First-principles data

We ran r²SCAN on Ti3InSi2 [P4/mmm] (on the lattice of Ti3InAl2) and found that its computed band gap is 0.00 eV.
When ordered LiSe0.75S0.25 [P3m1, trigonal] (+5.4% shear strain between [0001] and [11-20]) is calculated with BLYP, the computed band gap is 0.36 eV.
When Cd2Zn3Se3TeS [Cm, monoclinic] (on the lattice of Mg2Zn3Se3TeS) is calculated with r²SCAN, the computed band gap is 1.09 eV.
When BaVSbO6 [P312, trigonal] is calculated with r²SCAN, the computed band gap is 1.94 eV.
We ran HSE on Mg3Zn2O5 [C2/m] (+1.5% biaxial strain in the (010) plane, other dimensions held) and found that its computed band gap is 4.16 eV.
When AgRhPbS4 [Imma, orthorhombic] is calculated with GW (G₀W₀@r2SCAN), the computed band gap is 0.60 eV.
We ran WC on LiFeZr2O6 [R3, rhombohedral] and found that its computed band gap is 0.96 eV.
When CaSnTe2 [P4/mmm, tetragonal] is calculated with HSE, the computed band gap is 0.40 eV.
Measurements on unstrained LiI (NaCl structure, Fm-3m) find a band gap of 6.1 eV. When LiI [P-3m1, trigonal] (+1% uniaxial strain along [1-100], other dimensions held) is calculated with HSE06+D3, the computed band gap is 5.19 eV.
We ran vdW-DF3-opt2 on Ti2TaMoNb2C6 [C2, monoclinic] (-1.5% biaxial strain in the (001) plane) and found that its computed band gap is 0.00 eV.
As measured, unstrained PtAl2 (Fm-3m) has a band gap of 0 eV (a metal, no gap). We ran r²SCAN on fluorite-type PtAl2 [Fm-3m, cubic] (+2.4% uniaxial strain along [111]) and found that its computed band gap is 0.00 eV.
When Mg2SiS4 [I-42m, tetragonal] is calculated with OFR2, the computed band gap is 3.77 eV.